First-principles data

Sc2ZrCoCu2Al3 (Amm2), (0 1 0) surface, 5.7 Å film by DFT (PBEsol) => density of states within about 0.2 eV of the Fermi level 0.940 states/eV per atom